Calculated properties

Rb3CeF6 in Fm-3m / r²SCAN+U / mean net atomic charge of Rb from Bader analysis 0.92 e / mean net atomic charge of Ce from Bader analysis 2.27 e / mean net atomic charge of F from Bader analysis -0.84 e
PtFeSrO6 in P312 / DFT-r2SCAN / mean net atomic charge of Sr from Bader analysis 1.71 e / mean net atomic charge of Fe from Bader analysis 1.95 e / mean net atomic charge of Pt from Bader analysis 1.84 e / mean net atomic charge of O from Bader analysis -0.92 e
Ga12RhSc4 in Im-3m / DFT-r2SCAN / mean net atomic charge of Sc from Bader analysis 1.48 e / mean net atomic charge of Rh from Bader analysis -1.05 e / mean net atomic charge of Ga from Bader analysis -0.40 e
ZnPtScY in F-43m / DFT-r2SCAN / mean net atomic charge of Y from Bader analysis 1.66 e / mean net atomic charge of Sc from Bader analysis 1.57 e / mean net atomic charge of Pt from Bader analysis -2.33 e / mean net atomic charge of Zn from Bader analysis -0.90 e
AgGeO3 in Pmma / r²SCAN+rVV10 / mean net atomic charge of Ag from Bader analysis 1.07 e / mean net atomic charge of Ge from Bader analysis 2.45 e / mean net atomic charge of O from Bader analysis -1.17 e
TlHgO5P in C2/c / DFT-r2SCAN / mean net atomic charge of Tl from Bader analysis 1.77 e / mean net atomic charge of Hg from Bader analysis 1.18 e / mean net atomic charge of P from Bader analysis 3.84 e / mean net atomic charge of O from Bader analysis -1.36 e
Fe5Ti3 in P4/mmm / DFT-r2SCAN / mean net atomic charge of Ti from Bader analysis 1.20 e / mean net atomic charge of Fe from Bader analysis -0.72 e
Al3Pd2Sr4 in C2/m / DFT-r2SCAN / mean net atomic charge of Sr from Bader analysis 1.13 e / mean net atomic charge of Pd from Bader analysis -2.34 e / mean net atomic charge of Al from Bader analysis 0.05 e